Simulation summary

TM gives RbK2NaCl4 (P2/m) a volume of 29.4 Å³ per atom.

r²SCAN+D3(BJ) predicts that SiGeCl4 (Pmn2_1) has a calculated band gap of 2.14 eV.